Calculated properties

r2SCAN+D3(BJ) predicts that a lead atom occupying a tantalum lattice site in 1T-TaS2 (11.1% Pb doping) has a lattice constant a of 3.464 Å, a lattice constant c of 5.827 Å, a mean distance from the doped site to its 6 nearest neighbours of 2.685 Å and a change in volume per atom of 4.329 %.
HSE06 predicts that the (010) face of thorium zirconium titanium oxide ThZrTiO6 (Cm) (3.9 Å thin film) has a calculated band gap of 5.45 eV.
HISS predicts that the (010) face of barium palladium oxide BaPdO3 (C2/m) (11.3 Å thin film) has a calculated band gap of 3.56 eV.
PBEsol gives an iron atom occupying a nickel lattice site in nickel manganese telluride NiMn2Te4 (I41/amd) (substituted fraction x = 1/4) (remark: doubtful) a lattice constant a of 7.631 Å, a lattice constant c of 10.78 Å, a mean distance from the doped site to its 4 nearest neighbours of 2.430 Å and a change in volume per atom of 1.586 %.
HISS gives a freestanding sheet of ordered HfS1.6Se0.4 (C2/m) (thickness 1 layer) an ionization energy of 7.11 eV.
r2SCAN gives a zirconium atom occupying an yttrium lattice site in Y-Ir-Ni compound Y2IrNi (Fm-3m) (substituted fraction x = 1/16) a substitution energy of -0.06 eV.
LDA gives a film with its surfaces parallel to the (100) planes of sodium thallium bromide Na2Tl3Br5 (slab thickness of about 13 Å, indexed in the ordered cell, Tl atoms nearest the surface replaced with Ag) an electron affinity of 4.25 eV.
LDA gives the (010) face of indium zirconium telluride In2ZrTe3 (C2/m) (19.2 Å thin film) a work function of 4.34 eV.